Computed values

formula  symmetry  case  method  largest local d moment surviving at long times in the paramagnet [μB]  max. instantaneous d moment [μB]
PdTeI2  P2_1/m, no. 11  2D form, 1 layer  PBEsol+DMFT  0.000  0.712
ilmenite magnesium titanate  -  substitutional copper impurity at the titanium site (Cu(Ti)), 1 in 14  PBEsol+DMFT  0.516  0.994